Task: estimate the PBE+D3(BJ) result for the (10-10) surface of LiCl (space group P63mc) (13.6 Å film).
Answer: EA 1.92 eV

Q: What does HSE06@PBE give for a nanosheet of InTe (space group R3m) (2 ML)?
A: The EA is 3.77 eV.

Q: What does PBE give for Zr substituting for Ti in a sheet of TiSe2 (1 in 12)?
A: The EA is 5.33 eV.

Task: estimate the r2SCAN+rVV10 result for a nanosheet of 2H-SnS2 (3 ML).
Answer: EA 5.20 eV
In the lab, SnS2 (P-3m1) shows an electron affinity of 4.2 eV.

Q: What does LDA give for the (110) surface of BN (space group F-43m) (3.8 Å film)?
A: The EA is 6.09 eV.
When BN (cubic, F-43m) is measured, the electron affinity is -0.3 eV.

Q: What does rSCAN give for the (001) surface plane of BC8 C (6.7 Å layer with hydrogen surface passivation)?
A: The EA is 0.76 eV.

Q: What does PBE give for the (010) surface plane of LiSbSe2 (space group P2_1/m) (8.6 Å slab)?
A: The EA is 4.53 eV.

Task: estimate the PBE+D3(BJ) result for a (111) film of SrF2 (about 10 Å thick, with Cl for the outermost F).
Answer: EA 3.20 eV

Q: What does revPBE+D3(BJ) give for the (11-20) surface plane of AuAlTe2 (space group R3m) (8.9 Å slab)?
A: The EA is 3.80 eV.

Task: estimate the PW91 result for the (11-20) surface of CuPt-ordered InGaSb2 (space group R3m) (8.9 Å film).
Answer: EA 3.96 eV

Task: estimate the PBE result for a (001) slab of Mg2ZnO3 (~9 Å thick ({110} of the parent cubic lattice), outermost Mg replaced by Ca).
Answer: EA 1.54 eV

Q: What does LDA give for a sheet of Sn2SSe (space group Pmc21) (3 layers) (remark: doubtful)?
A: The EA is 4.00 eV.